formula; case; method; remark; ¹¹⁵In quadrupolar coupling constant C_Q [MHz]
amorphous In-Ga-Zn-O (In:Ga:Zn = 1:1:2); "In atom (bonded to 5 O; to 6 O without the defect; 2.44 Å from the defect) at an O vacancy (charge 0; the missing O was bonded to 2 In and 2 Zn; nearest metals Zn at 1.6 Å, In at 1.9 Å, In at 2.4 Å, Zn at 2.6 Å and Ga at 3.3 Å)"; HSE06 on r2SCAN geometries; "such values missed their lab check, which had only other elements; a learned potential made the glass"; 151